First-principles data

[r2SCAN+SOC] Sc3Co2Ga in #123, ε_[001] = -3.6%, uniaxial: density of states N(E) averaged over approximately E_F ± 0.2 eV = 0.441 states/eV per atom, max. atomic spin moment m_s = 1.316 Bohr magnetons, magnitude of the largest atomic orbital magnetic moment = 0.042 Bohr magnetons
[rev-vdW-DF2] TiWSSe3 in #156: density of states N(E) averaged over approximately E_F ± 0.2 eV = 0.294 states/eV per atom
[vdW-DF-cx] ZrRhPtIn in I-4m2: density of states N(E) averaged over approximately E_F ± 0.2 eV = 0.480 states/eV per atom, average Fermi velocity = 2.217 10⁵ m/s
[LDA] Zr3MoRu2 in #123: density of states N(E) averaged over approximately E_F ± 0.2 eV = 0.721 states/eV per atom
[r2SCAN+rVV10] Nb5VMo2 in #5: density of states N(E) averaged over approximately E_F ± 0.2 eV = 0.992 states/eV per atom
[optPBE-vdW] Y5C in #166: density of states N(E) averaged over approximately E_F ± 0.2 eV = 1.144 states/eV per atom
[PBEsol] Sr2Fe2OS2Cl2 in I4/mmm, +2% uniaxial strain along [001], other dimensions held: density of states N(E) averaged over approximately E_F ± 0.2 eV = 0.394 states/eV per atom, spin polarization around the Fermi energy = -72.88 %, max. atomic spin moment m_s = 3.361 Bohr magnetons, strain energy E_s = 2.028 meV per atom, uniaxial stress (+ tensile, − compressive) = 1.804 GPa
[rVV10+SOC] fluorite-type PtAl2 in #225, ε_[111] = -2.4%, uniaxial: density of states N(E) averaged over approximately E_F ± 0.2 eV = 0.408 states/eV per atom, average Fermi velocity = 9.181 10⁵ m/s, strain energy E_s = 3.763 meV per atom, uniaxial stress (+ tensile, − compressive) = -2.790 GPa
[TM] KMnSe2 in #119: density of states N(E) averaged over approximately E_F ± 0.2 eV = 0.392 states/eV per atom, average Fermi velocity = 3.494 10⁵ m/s, spin polarization around the Fermi energy = 100 %, max. atomic spin moment m_s = 3.809 Bohr magnetons
[LDA] MnPt in #51 (remark: not the ground state; doubtful: it relaxed to a cell whose proportions differ from the given one's by over 8%): density of states N(E) averaged over approximately E_F ± 0.2 eV = 1.528 states/eV per atom, average Fermi velocity = 2.350 10⁵ m/s, spin polarization around the Fermi energy = 20.90 %, max. atomic spin moment m_s = 0.421 Bohr magnetons [experiment: MnPt (P4/mmm): ordered moment 4.3 μB (for Mn, atomically ordered)]
[HSE06+D3(BJ)] Pt3TeSSe4 in #156 (remark: doubtful: it relaxed to a cell whose proportions differ from the given one's by over 8%): density of states N(E) averaged over approximately E_F ± 0.2 eV = 0.224 states/eV per atom, G_VRH = 53.13 GPa, E_VRH = 130.3 GPa, elastic stiffness c11 = 228.3 GPa, elastic stiffness c12 = 68.92 GPa, elastic stiffness c13 = 51.07 GPa
[OFR2] BaPt3Cu2 in #191: density of states N(E) averaged over approximately E_F ± 0.2 eV = 0.516 states/eV per atom
[r²SCAN] Cd4SnSSe4 in #160: density of states N(E) averaged over approximately E_F ± 0.2 eV = 0.086 states/eV per atom
[PBEsol] Ta3W2 in R-3m: density of states N(E) averaged over approximately E_F ± 0.2 eV = 0.834 states/eV per atom
[vdW-DF-cx] OsGaTl in #107: density of states N(E) averaged over approximately E_F ± 0.2 eV = 0.242 states/eV per atom, average Fermi velocity = 4.829 10⁵ m/s
[PBEsol+D3(BJ)] Ba2MgCd3Ge4 in #21, +1% equibiaxial strain in (001), other strain components zero: density of states N(E) averaged over approximately E_F ± 0.2 eV = 0.375 states/eV per atom
[LDA] CaCu2Sn2 in #12, ε_[001] = -0.5%, uniaxial: density of states N(E) averaged over approximately E_F ± 0.2 eV = 0.366 states/eV per atom
[r²SCAN] In2AlGaTe4 in #121: density of states N(E) averaged over approximately E_F ± 0.2 eV = 0.140 states/eV per atom
[r²SCAN] TiNb3C3 in R3m: density of states N(E) averaged over approximately E_F ± 0.2 eV = 0.546 states/eV per atom
[LDA] MgRhCuGa in #216: density of states N(E) averaged over approximately E_F ± 0.2 eV = 0.426 states/eV per atom, average Fermi velocity = 7.413 10⁵ m/s
[optB88-vdW] IrO2 in #136, (110) plane strained biaxially by -2.4%: density of states N(E) averaged over approximately E_F ± 0.2 eV = 0.470 states/eV per atom
[r²SCAN] W2PtPd3 in #25, lattice parameters set to Nb2PtPd3 values: density of states N(E) averaged over approximately E_F ± 0.2 eV = 0.556 states/eV per atom
[HSE06] SrZn2P4 in #139: density of states N(E) averaged over approximately E_F ± 0.2 eV = 0.239 states/eV per atom
[r2SCAN+SOC] GdYIr3Ga in #160, 8 GPa: density of states N(E) averaged over approximately E_F ± 0.2 eV = 0.532 states/eV per atom, max. atomic spin moment m_s = 6.794 Bohr magnetons, magnitude of the largest atomic orbital magnetic moment = 0.011 Bohr magnetons
[HSE06] TaNbSi3As in Cm: density of states N(E) averaged over approximately E_F ± 0.2 eV = 0.403 states/eV per atom
[PBEsol+SOC] TiTa2Cr in #123: density of states N(E) averaged over approximately E_F ± 0.2 eV = 1.504 states/eV per atom
[LAK] Pd2AgGa2 in P-3m1: density of states N(E) averaged over approximately E_F ± 0.2 eV = 0.327 states/eV per atom
[r²SCAN] D019 WCo3 in P63/mmc, -1% biaxial strain in the (0001) plane: density of states N(E) averaged over approximately E_F ± 0.2 eV = 0.579 states/eV per atom, spin polarization around the Fermi energy = 16.28 %, max. atomic spin moment m_s = 0.739 Bohr magnetons, strain energy E_s = 4.618 meV per atom, ⟨σ_∥⟩ (tension positive) = -6.748 GPa
[HSE06] ScZrV2P2 in #107: density of states N(E) averaged over approximately E_F ± 0.2 eV = 0.290 states/eV per atom
[r²SCAN] ordered Sr0.25Ca0.75Ge in #8, ε_[100] = +2%, uniaxial: density of states N(E) averaged over approximately E_F ± 0.2 eV = 0.346 states/eV per atom, strain energy E_s = 2.831 meV per atom, uniaxial stress (+ tensile, − compressive) = 1.686 GPa
[HISS] NbW2S4Te2 in #8, 3 GPa: density of states N(E) averaged over approximately E_F ± 0.2 eV = 0.260 states/eV per atom
[PBEsol] LaNiSn in #194: density of states N(E) averaged over approximately E_F ± 0.2 eV = 1.083 states/eV per atom